Simulation summary

According to HSE06, a (100) slab of tetragonal MgCd4S3Te2 [I-4m2, #119] (film 4.3 angstroms in thickness) has a surface energy of 0.27 J/m2.
According to r²SCAN+rVV10, a Cr dopant on a Ta site in Ta2GaC MAX phase [P6_3/mmc, #194] (1/16 substitution) has a density of states within about 0.4 eV of the Fermi level of 0.369 states/eV per atom.
According to HSE03, a (100)-oriented slab of Ta6Ru5Rh (approximately 12 Å in thickness, {110}-oriented in the parent tetragonal frame, manganese in place of the outermost ruthenium) has a calculated band gap of 0.00 eV.
At the PBEsol level, tetragonal CaZnSi2N4 [I-4, #82] shows a static dielectric constant of 12.2.